Relaxed structures from a DFT study of these cases:
- P on Si's site with added H near the interface of SiO2 on the polar faces of 4H-SiC
- P on Si's site near the interface of SiO2 on the polar faces of 4H-SiC

They can include metastable forms and reference structures, such as a clean host or a free molecule. Learned potentials proposed many of the starting structures, and made any amorphous part.

A periodic cell (C91H9O63PSi119, charge +2), relaxed in r2SCAN:
283
Lattice="11.0972 0 0 -0.4268 11.089 0 -0.8096 0.6209 25.9901" pbc="T T T"
C 4.065 4.633 0.493
C 4.932 1.633 0.638
C 3.176 7.621 0.615
C 7.964 1.036 0.722
C 1.889 2.379 0.746
C 0.975 5.298 0.712
C 6.163 6.86 0.687
C 8.282 9.021 0.692
C 2.321 10.556 0.744
C 10.855 0.107 0.751
C 10.016 3.047 0.773
C 7.036 3.885 0.763
C 9.187 6.062 0.801
C 0.188 8.285 0.79
C 5.306 9.813 0.772
Si 2.757 5.85 1.146
Si 3.628 2.897 1.214
Si 7.038 10.317 1.246
Si 6.598 2.171 1.326
Si 5.742 5.127 1.271
Si 7.858 7.316 1.333
Si 4.881 8.081 1.311
Si 1.901 8.814 1.321
Si 4.035 11.04 1.341
Si 1.463 0.657 1.358
Si 0.608 3.576 1.361
Si 8.742 4.313 1.37
Si -0.221 6.581 1.415
Si 9.987 9.495 1.357
Si 9.637 1.36 1.475
C 2.754 5.84 3.112
C 1.473 0.666 3.248
C 6.599 2.149 3.224
C 3.623 2.897 3.153
C 0.622 3.607 3.249
C 5.733 5.109 3.181
C 7.881 7.315 3.223
C 4.883 8.068 3.205
C 1.909 8.802 3.22
C 10.005 9.517 3.248
C 7.039 10.308 3.179
C 4.039 11.034 3.229
C 9.606 1.385 3.317
C 8.739 4.354 3.251
C -0.218 6.569 3.277
Si 6.176 0.426 3.835
Si 3.189 1.176 3.832
Si 5.314 3.386 3.818
Si 2.343 4.125 3.797
Si 7.442 5.591 3.833
Si 4.451 6.335 3.796
Si 1.5 7.068 3.827
Si 6.598 8.568 3.81
Si 3.61 9.304 3.838
Si 0.214 1.894 3.896
Si 8.305 2.631 3.866
Si 10.449 4.841 3.87
Si 9.586 7.8 3.869
Si 0.623 10.023 3.856
Si 8.732 10.748 3.874
C 6.176 0.416 5.745
C 5.318 3.381 5.733
C 2.345 4.126 5.723
C 7.446 5.594 5.738
C 4.456 6.338 5.714
C 1.496 7.069 5.736
C 6.596 8.563 5.723
C 3.611 9.302 5.75
C 3.189 1.171 5.753
C 0.204 1.898 5.781
C 8.305 2.632 5.757
C 10.447 4.849 5.761
C 9.588 7.805 5.764
C 0.627 10.027 5.764
C 8.733 10.754 5.768
Si 6.597 2.143 6.345
Si 5.735 5.111 6.34
Si 7.869 7.324 6.345
Si 4.89 8.059 6.326
Si 1.48 0.67 6.373
Si 9.585 1.396 6.366
Si 3.615 2.898 6.355
Si 0.642 3.629 6.362
Si 8.733 4.361 6.354
Si 2.765 5.843 6.36
Si -0.214 6.576 6.355
Si 1.909 8.791 6.358
Si 10.016 9.529 6.38
Si 7.027 10.276 6.363
Si 4.044 11.025 6.356
C 6.597 2.137 8.241
C 8.737 4.36 8.245
C 5.73 5.116 8.246
C -0.211 6.582 8.245
C 7.863 7.334 8.241
C 4.89 8.053 8.238
C 1.475 0.677 8.275
C 9.582 1.393 8.252
C 3.612 2.896 8.268
C 0.648 3.63 8.254
C 2.763 5.846 8.281
C 1.91 8.786 8.268
C 10.021 9.535 8.28
C 7.031 10.28 8.274
C 4.043 11.019 8.31
Si 10.043 3.11 8.843
Si 7.004 3.868 8.827
Si 9.166 6.114 8.821
Si 5.344 9.749 8.839
Si 7.883 0.923 8.896
Si 4.901 1.696 8.87
Si 1.91 2.406 8.911
Si 4.036 4.612 8.908
Si 1.053 5.348 8.903
Si 6.165 6.835 8.864
Si 3.199 7.566 8.885
Si 0.2 8.296 8.895
Si 8.313 9.045 8.894
Si 2.295 10.514 8.853
Si -0.664 11.268 8.901
C 10.052 3.099 10.712
C 6.984 3.864 10.687
C 9.152 6.128 10.678
C 7.873 0.921 10.817
C 4.9 1.677 10.828
C 1.911 2.412 10.828
C 4.038 4.602 10.828
C 1.056 5.355 10.823
C 6.123 6.877 10.81
C 3.251 7.583 10.843
C 0.216 8.294 10.799
C 8.309 9.05 10.8
C 5.324 9.709 10.808
C 2.303 10.518 10.767
C -0.659 11.277 10.804
Si 4.033 11.018 10.981
Si 8.736 4.359 11.111
Si 1.468 0.696 11.425
Si 5.761 5.084 11.406
Si -0.259 6.564 11.412
Si 7.894 7.315 11.405
Si 1.903 8.8 11.446
Si 10.032 9.548 11.412
Si 9.592 1.428 11.458
Si 6.625 2.172 11.458
Si 3.588 2.899 11.514
Si 0.602 3.625 11.465
Si 2.767 5.824 11.474
P 4.892 8.051 11.468
Si 7.054 10.284 11.45
H 3.708 10.711 12.662
C 8.737 4.338 12.836
C 1.489 0.681 13.285
C 5.817 5.076 13.274
C -0.288 6.534 13.315
C 7.902 7.269 13.291
C 4.91 8.052 13.349
C 1.887 8.801 13.318
C 10.025 9.559 13.284
C 7.017 10.276 13.326
C 9.577 1.448 13.433
C 6.613 2.17 13.388
C 0.56 3.622 13.418
C 2.78 5.856 13.371
C 3.586 2.919 13.474
C 3.997 10.959 13.705
Si 7.639 5.434 13.818
Si 8.356 2.879 13.899
Si 10.192 4.79 13.872
Si 4.548 6.269 13.932
Si 1.413 7.065 13.922
Si 9.597 7.817 13.875
Si 0.621 10.055 13.92
Si 6.207 0.432 14.021
Si 0.211 1.873 14.013
Si 5.35 3.412 13.986
Si 6.681 8.526 13.963
Si 8.736 10.775 13.95
Si 3.124 1.193 14.068
Si 2.234 4.193 14.067
Si 3.528 9.161 14.15
C 8.714 4.404 15.167
H 1.269 7.142 15.369
O 9.513 7.945 15.499
O 6.115 0.438 15.623
O 5.518 3.641 15.605
O 4.797 6.177 15.552
O 6.959 8.561 15.592
O 0.704 10.227 15.559
O 8.715 10.508 15.574
O 2.894 1.139 15.684
O 0.373 1.646 15.667
O 1.97 4.478 15.67
O 3.334 8.811 15.716
Si 8.458 9.002 16.163
Si 1.486 0.568 16.289
H 8.691 4.441 16.253
Si 5.181 4.925 16.547
H 10.385 1.8 17.14
Si 2.369 5.09 17.136
Si 6.234 0.725 17.205
O 2.391 6.708 17.158
Si 3.056 8.184 17.216
O 7.453 1.765 17.354
O 3.866 4.554 17.401
O 6.263 5.298 17.671
O 8.717 8.951 17.724
O 4.882 1.426 17.767
O 4.523 8.12 17.863
O 6.06 10.358 17.882
O 1.19 11.5 17.875
O 10.012 1.524 17.987
O 2.074 9.104 18.1
O 1.474 4.505 18.337
Si 8.604 2.153 18.426
O 8.721 3.777 18.515
O 8.953 6.481 18.713
Si 5.564 9.034 18.693
Si 8.382 7.977 18.976
Si 1.461 10.321 18.991
O 6.769 8.038 19.086
Si 4.561 2.196 19.169
O 2.998 2.577 19.299
Si 5.889 5.029 19.278
O 5.498 3.469 19.397
Si 8.713 5.071 19.498
Si 1.874 3.661 19.685
O 0.044 10.007 19.672
O 8.147 1.454 19.807
H 4.828 5.909 19.754
O 4.834 9.54 20.021
O 7.237 5.218 20.149
O 0.528 2.953 20.237
O 2.496 10.669 20.202
O 4.98 1.147 20.313
O 9.034 8.591 20.302
O 9.822 4.857 20.642
Si 4.049 10.759 20.71
Si 10.077 9.695 20.85
O 2.426 4.644 20.877
Si 8.66 1.17 21.31
Si -0.515 3.592 21.32
O 9.247 10.993 21.337
O 1.053 6.705 21.745
O 9.505 2.484 21.754
O -0.233 9.033 22.097
O 7.343 0.927 22.234
Si 1.65 5.255 22.174
O 4.509 10.663 22.257
O 0.412 4.225 22.512
Si 0.197 7.636 22.757
Si 5.62 11.519 23.09
O 9.966 6.792 23.192
O 2.538 5.528 23.499
O 5.226 1.573 23.849
O 8.83 4.46 24.091
O 1.144 7.907 24.05
O 4.099 3.7 24.212
O 9.777 2.032 24.314
O 5.092 5.983 24.306
O 3.943 8.176 24.259
O 6.689 8.24 24.266
O 2.394 10.111 24.323
O 8.711 10.373 24.324
O 6.158 10.648 24.327
O 0.002 11.227 24.322
O 2.618 1.582 24.358
Si 9.592 5.874 24.458
Si 3.684 5.18 24.59
Si 4.068 2.207 24.742
Si 5.33 7.509 24.803
Si 2.447 8.556 24.75
Si 7.323 9.663 24.826
Si 1.502 11.313 24.886
Si 9.637 11.622 24.872
Si 8.802 3.12 25.03
O 7.452 2.135 25.317
O -0.092 5.654 25.276
O 8.558 6.766 25.346
H 0.998 3.011 25.64
H 6.259 4.494 25.658
H -0.642 8.859 25.684
H 4.462 10.443 25.669

A periodic cell (C91H9O63PSi119), relaxed in r2SCAN:
283
Lattice="11.0972 0 0 -0.4268 11.089 0 -0.8096 0.6209 25.9901" pbc="T T T"
C 4.065 4.629 0.496
C 4.935 1.63 0.642
C 3.177 7.618 0.617
C 7.968 1.033 0.725
C 0.978 5.294 0.717
C 6.164 6.856 0.688
C 8.282 9.02 0.69
C 2.324 10.553 0.748
C 10.857 0.104 0.752
C 1.892 2.375 0.75
C 10.021 3.044 0.775
C 7.04 3.882 0.764
C 9.19 6.059 0.804
C 0.19 8.282 0.791
C 5.309 9.81 0.773
Si 3.631 2.893 1.226
Si 2.76 5.846 1.159
Si 6.603 2.167 1.335
Si 5.745 5.122 1.279
Si 7.861 7.314 1.338
Si 4.884 8.078 1.32
Si 1.902 8.811 1.331
Si 7.041 10.314 1.258
Si 1.466 0.654 1.369
Si 0.612 3.572 1.373
Si 8.745 4.309 1.377
Si -0.218 6.578 1.423
Si 9.99 9.492 1.365
Si 4.039 11.036 1.351
Si 9.641 1.357 1.484
C 2.759 5.836 3.116
C 6.604 2.143 3.224
C 3.627 2.892 3.155
C 5.737 5.103 3.182
C 7.885 7.311 3.222
C 4.887 8.065 3.205
C 1.914 8.798 3.221
C 10.009 9.514 3.248
C 7.043 10.305 3.18
C 4.043 11.029 3.232
C 1.477 0.661 3.251
C 9.611 1.38 3.32
C 0.628 3.602 3.253
C 8.745 4.348 3.251
C -0.211 6.565 3.278
Si 6.18 0.421 3.85
Si 3.193 1.171 3.848
Si 5.319 3.379 3.83
Si 2.349 4.119 3.813
Si 7.448 5.586 3.841
Si 4.457 6.332 3.809
Si 1.507 7.065 3.841
Si 6.602 8.564 3.822
Si 0.22 1.888 3.912
Si 8.308 2.625 3.879
Si 10.455 4.837 3.881
Si 9.592 7.797 3.876
Si 3.615 9.3 3.853
Si 0.628 10.019 3.871
Si 8.735 10.743 3.888
C 6.18 0.409 5.746
C 5.324 3.372 5.732
C 2.354 4.12 5.727
C 7.453 5.589 5.734
C 4.465 6.334 5.715
C 1.506 7.068 5.74
C 6.603 8.558 5.723
C 3.195 1.165 5.754
C 0.212 1.89 5.788
C 8.308 2.624 5.76
C 10.454 4.844 5.761
C 9.597 7.801 5.759
C 3.618 9.297 5.75
C 0.634 10.023 5.768
C 8.735 10.748 5.771
Si 5.741 5.101 6.347
Si 7.879 7.32 6.349
Si 4.896 8.059 6.348
Si 1.493 0.662 6.402
Si 9.59 1.389 6.381
Si 6.597 2.131 6.369
Si 3.624 2.886 6.379
Si 0.651 3.623 6.377
Si 8.74 4.354 6.363
Si 2.774 5.838 6.375
Si -0.204 6.573 6.365
Si 1.919 8.792 6.386
Si 10.023 9.525 6.392
Si 7.027 10.271 6.386
Si 4.048 11.019 6.385
C 8.744 4.353 8.24
C 5.74 5.102 8.233
C -0.197 6.581 8.242
C 7.88 7.327 8.228
C 4.903 8.054 8.244
C 1.492 0.666 8.292
C 9.587 1.386 8.253
C 6.592 2.121 8.252
C 3.626 2.881 8.276
C 0.657 3.627 8.255
C 2.775 5.84 8.28
C 1.924 8.794 8.284
C 10.026 9.531 8.275
C 7.026 10.272 8.284
C 4.047 11.013 8.289
Si 10.052 3.102 8.849
Si 7.008 3.85 8.831
Si 9.18 6.107 8.82
Si 6.183 6.821 8.849
Si 7.883 0.914 8.912
Si 4.894 1.649 8.94
Si 1.923 2.4 8.927
Si 4.046 4.599 8.916
Si 1.065 5.346 8.91
Si 3.21 7.566 8.9
Si 0.212 8.3 8.908
Si 8.316 9.042 8.901
Si 5.32 9.769 8.899
Si 2.341 10.522 8.932
Si -0.654 11.262 8.911
C 10.061 3.094 10.709
C 6.998 3.847 10.681
C 9.178 6.116 10.668
C 7.873 0.911 10.82
C 1.919 2.417 10.826
C 4.051 4.597 10.824
C 1.073 5.358 10.817
C 6.167 6.839 10.762
C 3.276 7.581 10.839
C 0.222 8.298 10.797
C 8.319 9.042 10.796
C 5.312 9.705 10.831
C 2.335 10.531 10.823
C -0.665 11.274 10.796
C 4.892 1.637 10.861
Si 8.746 4.352 11.107
Si 1.462 0.696 11.431
Si 5.777 5.065 11.395
Si -0.236 6.572 11.414
Si 7.922 7.302 11.39
P 4.955 8.019 11.397
Si 10.039 9.552 11.427
Si 9.59 1.421 11.461
Si 6.607 2.155 11.463
Si 3.605 2.883 11.528
Si 0.617 3.627 11.464
Si 2.787 5.832 11.471
Si 1.912 8.819 11.472
Si 7.041 10.267 11.451
Si 4.026 10.995 11.514
C 8.749 4.341 12.829
C 5.078 7.92 13.216
C 1.413 0.744 13.263
C 5.835 5.05 13.265
C -0.265 6.543 13.313
C 7.952 7.257 13.271
C 1.819 8.797 13.31
C 10.011 9.585 13.292
C 7.019 10.271 13.325
C 9.559 1.462 13.43
C 6.623 2.174 13.394
C 0.562 3.655 13.408
C 2.798 5.865 13.361
C 4.049 11.035 13.381
C 3.572 2.919 13.479
H 4.329 8.653 13.5
Si 7.65 5.434 13.803
Si 8.35 2.885 13.887
Si 10.202 4.81 13.858
Si 4.569 6.247 13.897
Si 1.443 7.089 13.907
Si 9.631 7.836 13.861
Si 6.737 8.508 13.924
Si 8.72 10.784 13.945
Si 6.161 0.423 13.959
Si 3.093 1.11 14.047
Si 0.184 1.92 13.997
Si 5.336 3.391 13.975
Si 0.622 10.132 13.969
Si 2.252 4.196 14.053
Si 2.96 9.803 14.412
C 8.723 4.414 15.154
H 1.296 7.131 15.357
O 4.801 6.191 15.528
O 9.531 7.956 15.493
O 6.032 0.417 15.581
O 5.512 3.644 15.603
O 6.972 8.525 15.567
O 0.438 10.349 15.629
O 8.661 10.525 15.577
O 2.809 1.315 15.683
O 0.305 1.768 15.673
O 1.978 4.513 15.661
O 3.367 8.858 15.715
Si 8.458 9.005 16.134
H 8.698 4.46 16.239
Si 1.419 0.673 16.275
Si 5.179 4.942 16.515
Si 6.193 0.713 17.146
H 10.309 1.771 17.066
Si 2.375 5.132 17.112
O 2.386 6.748 17.169
Si 3.048 8.23 17.189
O 7.404 1.764 17.329
O 3.872 4.598 17.401
O 6.262 5.321 17.65
O 8.703 8.951 17.704
O 4.85 1.402 17.756
O 1.602 0.485 17.872
O 9.97 1.533 17.944
O 4.499 8.133 17.885
O 6.048 10.363 17.856
O 2.06 9.151 18.082
O 1.483 4.546 18.328
Si 8.562 2.147 18.389
O 8.681 3.77 18.513
O 8.932 6.478 18.702
Si 5.555 9.05 18.677
Si 8.371 7.982 18.95
Si 1.452 10.377 18.953
Si 4.555 2.204 19.138
O 6.761 8.057 19.092
Si 5.871 5.038 19.24
O 2.999 2.602 19.293
O 5.504 3.471 19.354
Si 8.681 5.071 19.481
Si 1.874 3.688 19.659
H 4.806 5.903 19.736
O 0.047 10.047 19.669
O 8.131 1.449 19.787
O 4.849 9.576 20.017
O 7.208 5.229 20.138
O 0.524 2.979 20.209
O 2.494 10.705 20.177
O 4.976 1.181 20.31
O 9.048 8.585 20.274
O 9.791 4.858 20.631
Si 4.044 10.79 20.688
Si 10.076 9.7 20.825
O 2.421 4.651 20.876
Si 8.65 1.168 21.284
Si -0.526 3.598 21.293
O 9.226 10.983 21.325
O 9.508 2.476 21.731
O 1.049 6.708 21.746
O -0.241 9.034 22.082
O 7.337 0.939 22.224
Si 1.641 5.254 22.169
O 4.49 10.691 22.245
O 0.396 4.229 22.493
Si 0.192 7.644 22.752
Si 5.614 11.526 23.078
O 9.967 6.795 23.196
O 2.526 5.517 23.503
O 5.234 1.577 23.858
O 1.142 7.917 24.043
O 8.838 4.456 24.093
O 4.094 3.697 24.213
O 9.783 2.031 24.311
O 5.082 5.982 24.302
O 3.941 8.174 24.259
O 6.685 8.237 24.269
O 2.396 10.111 24.328
O 8.709 10.375 24.324
O 6.156 10.639 24.304
O 0.004 11.225 24.326
O 2.622 1.577 24.361
Si 9.597 5.872 24.462
Si 3.675 5.176 24.596
Si 4.071 2.205 24.751
Si 5.326 7.506 24.809
Si 2.446 8.555 24.757
Si 7.32 9.664 24.826
Si 1.504 11.311 24.895
Si 9.639 11.621 24.877
Si 8.81 3.117 25.037
O 7.463 2.129 25.318
O -0.086 5.657 25.277
O 8.557 6.761 25.346
H 1.002 3.007 25.645
H 6.263 4.49 25.659
H -0.638 8.856 25.686
H 4.467 10.442 25.67

A periodic cell (C91H9O63PSi119, charge +1, net moment 1 μB), relaxed in r2SCAN:
283
Lattice="11.0972 0 0 -0.4268 11.089 0 -0.8096 0.6209 25.9901" pbc="T T T"
C 4.066 4.63 0.484
C 4.929 1.631 0.631
C 3.177 7.616 0.608
C 10.854 0.099 0.748
C 7.964 1.03 0.714
C 1.888 2.374 0.737
C 0.976 5.292 0.708
C 6.165 6.856 0.68
C 8.281 9.015 0.686
C 2.321 10.55 0.735
C 10.016 3.042 0.768
C 7.037 3.88 0.754
C 9.187 6.056 0.795
C 0.187 8.278 0.781
C 5.306 9.808 0.763
Si 2.758 5.846 1.144
Si 3.627 2.894 1.21
Si 7.037 10.311 1.242
Si 6.598 2.166 1.32
Si 5.743 5.122 1.267
Si 7.859 7.311 1.33
Si 4.882 8.076 1.307
Si 1.899 8.808 1.315
Si 4.035 11.035 1.335
Si 1.463 0.651 1.353
Si 0.608 3.57 1.359
Si 8.741 4.308 1.367
Si -0.222 6.575 1.411
Si 9.987 9.487 1.356
Si 9.636 1.354 1.471
C 3.621 2.893 3.142
C 2.752 5.835 3.102
C 1.471 0.66 3.237
C 6.598 2.144 3.212
C 0.62 3.602 3.241
C 8.738 4.349 3.243
C 5.733 5.103 3.172
C 7.88 7.309 3.216
C 4.882 8.063 3.194
C 1.907 8.796 3.208
C 10.003 9.511 3.24
C 7.038 10.303 3.168
C 4.037 11.029 3.216
C 9.604 1.379 3.308
C -0.22 6.564 3.268
Si 6.175 0.421 3.828
Si 3.187 1.172 3.825
Si 5.312 3.381 3.813
Si 2.341 4.12 3.793
Si 7.44 5.586 3.83
Si 4.45 6.33 3.791
Si 1.498 7.062 3.822
Si 6.596 8.563 3.806
Si 3.608 9.299 3.83
Si 0.212 1.889 3.891
Si 8.303 2.625 3.861
Si 10.447 4.836 3.867
Si 9.584 7.795 3.866
Si 0.621 10.018 3.852
Si 8.731 10.742 3.871
C 6.174 0.411 5.726
C 3.186 1.167 5.732
C 8.303 2.627 5.746
C 5.315 3.376 5.72
C 2.341 4.122 5.711
C 7.443 5.59 5.73
C 4.454 6.331 5.701
C 1.493 7.063 5.724
C 6.593 8.558 5.713
C 3.608 9.295 5.729
C 0.2 1.895 5.769
C 10.443 4.844 5.753
C 9.586 7.801 5.757
C 0.625 10.022 5.753
C 8.731 10.749 5.757
Si 6.594 2.135 6.34
Si 3.61 2.891 6.349
Si 5.731 5.104 6.336
Si 7.865 7.321 6.342
Si 4.884 8.054 6.32
Si 4.039 11.019 6.345
Si 1.48 0.668 6.366
Si 9.582 1.391 6.362
Si 0.64 3.624 6.358
Si 8.73 4.355 6.351
Si 2.763 5.838 6.356
Si -0.216 6.572 6.352
Si 1.909 8.785 6.352
Si 10.015 9.526 6.378
Si 7.023 10.273 6.358
C 9.579 1.388 8.244
C 6.593 2.13 8.224
C 3.606 2.889 8.249
C 0.644 3.627 8.246
C 8.732 4.356 8.236
C 5.726 5.111 8.236
C -0.214 6.579 8.238
C 7.859 7.331 8.233
C 4.883 8.048 8.219
C 1.909 8.78 8.249
C 1.473 0.675 8.256
C 2.76 5.84 8.272
C 10.018 9.532 8.273
C 7.025 10.277 8.258
C 4.037 11.013 8.26
Si 10.039 3.105 8.836
Si 6.996 3.857 8.82
Si 9.162 6.111 8.815
Si 5.328 9.751 8.838
Si 2.302 10.514 8.846
Si 7.874 0.917 8.886
Si 4.892 1.675 8.867
Si 1.91 2.398 8.901
Si 4.032 4.602 8.9
Si 1.05 5.344 8.897
Si 6.157 6.834 8.857
Si 3.197 7.565 8.876
Si 0.203 8.295 8.89
Si 8.305 9.046 8.89
Si -0.66 11.266 8.896
C 10.048 3.095 10.703
C 6.981 3.857 10.679
C 9.15 6.124 10.671
C 2.284 10.512 10.727
C 7.865 0.915 10.804
C 4.894 1.676 10.782
C 1.909 2.406 10.818
C 4.034 4.598 10.818
C 1.054 5.35 10.815
C 6.121 6.87 10.801
C 3.249 7.583 10.833
C 0.216 8.289 10.792
C 8.307 9.05 10.796
C 5.329 9.694 10.762
C -0.66 11.276 10.799
Si 8.73 4.355 11.102
Si 4.018 11 11.11
Si 1.48 0.683 11.419
Si 9.582 1.421 11.443
Si 6.601 2.158 11.443
Si 5.757 5.08 11.395
Si -0.26 6.563 11.403
Si 7.89 7.314 11.396
Si 1.907 8.816 11.437
Si 10.033 9.545 11.404
Si 7.032 10.279 11.44
Si 3.597 2.882 11.497
Si 0.603 3.617 11.454
Si 2.768 5.825 11.463
P 4.895 8.061 11.454
C 8.734 4.337 12.827
H 3.974 10.887 12.811
C 1.502 0.683 13.29
C 5.813 5.078 13.267
C -0.287 6.533 13.307
C 7.9 7.271 13.284
C 4.903 8.061 13.348
C 1.894 8.809 13.317
C 10.028 9.558 13.278
C 7.003 10.28 13.323
C 9.569 1.444 13.412
C 6.601 2.161 13.381
C 0.558 3.617 13.411
C 2.778 5.854 13.362
C 3.587 2.912 13.466
Si 7.635 5.433 13.807
Si 8.346 2.873 13.881
Si 10.19 4.786 13.861
Si 4.544 6.276 13.923
Si 1.418 7.071 13.913
Si 9.598 7.816 13.865
Si 0.63 10.061 13.915
Si 8.73 10.771 13.935
Si 0.2 1.865 13.997
Si 5.346 3.409 13.969
Si 6.673 8.53 13.953
C 4.013 10.971 13.981
Si 6.219 0.436 14.105
Si 3.132 1.198 14.128
Si 2.237 4.186 14.052
Si 3.527 9.184 14.181
C 8.71 4.398 15.155
H 1.27 7.126 15.362
O 4.789 6.166 15.55
O 9.511 7.934 15.495
O 5.516 3.63 15.594
O 6.957 8.564 15.588
O 0.725 10.241 15.558
O 8.737 10.499 15.562
O 6.4 0.494 15.695
O 2.803 1.272 15.732
O 0.288 1.627 15.66
O 1.974 4.478 15.66
O 3.298 8.731 15.724
Si 8.459 8.999 16.149
H 8.688 4.433 16.241
Si 1.437 0.595 16.296
Si 5.178 4.91 16.533
H 10.314 1.761 17.085
Si 2.369 5.071 17.13
O 2.381 6.685 17.208
Si 3.038 8.165 17.231
Si 6.274 0.767 17.263
O 3.868 4.538 17.4
O 7.414 1.872 17.503
O 4.869 1.443 17.738
O 6.266 5.277 17.662
O 8.711 8.957 17.716
O 4.511 8.142 17.877
O 1.153 11.496 17.882
O 10.004 1.528 17.971
O 6.05 10.397 17.958
O 2.056 9.095 18.115
O 1.47 4.472 18.325
Si 8.644 2.198 18.484
O 8.809 3.816 18.569
Si 5.55 9.045 18.716
O 8.97 6.52 18.773
Si 8.373 8.014 18.987
Si 1.45 10.323 18.991
O 6.761 8.046 19.089
Si 4.549 2.196 19.151
O 2.983 2.555 19.32
Si 5.885 5.026 19.266
O 5.469 3.476 19.416
Si 8.728 5.107 19.545
Si 1.865 3.654 19.684
H 4.835 5.924 19.735
O 0.041 10.018 19.697
O 8.219 1.486 19.866
O 7.229 5.215 20.149
O 4.819 9.511 20.062
O 2.494 10.681 20.197
O 5 1.131 20.273
O 0.506 2.979 20.254
O 8.993 8.665 20.313
O 9.811 4.899 20.718
Si 4.047 10.762 20.708
O 2.428 4.649 20.865
Si 10.076 9.72 20.875
Si 8.695 1.196 21.37
Si -0.511 3.624 21.359
O 9.29 11.027 21.409
O 1.058 6.712 21.736
O 9.521 2.519 21.819
O -0.238 9.026 22.106
Si 1.671 5.269 22.168
O 7.357 0.945 22.261
O 4.502 10.701 22.259
O 0.443 4.24 22.536
Si 0.198 7.629 22.757
Si 5.623 11.533 23.099
O 9.969 6.783 23.188
O 2.566 5.559 23.483
O 5.239 1.588 23.862
O 1.144 7.898 24.05
O 8.837 4.45 24.085
O 4.072 3.696 24.198
O 2.622 1.567 24.346
O 9.79 2.026 24.323
O 5.105 5.973 24.303
O 3.945 8.164 24.252
O 6.69 8.236 24.258
O 2.394 10.099 24.314
O 8.707 10.372 24.319
O 6.152 10.639 24.323
O 0.003 11.214 24.318
Si 9.595 5.866 24.456
Si 3.689 5.182 24.587
Si 4.062 2.207 24.742
Si 2.45 8.545 24.748
Si 5.335 7.502 24.799
Si 7.321 9.659 24.824
Si 1.503 11.301 24.881
Si 9.64 11.612 24.875
Si 8.808 3.114 25.03
O 7.46 2.127 25.308
O -0.089 5.65 25.27
O 8.555 6.756 25.338
H 0.997 3.007 25.632
H 6.263 4.491 25.65
H -0.645 8.852 25.675
H 4.461 10.438 25.66
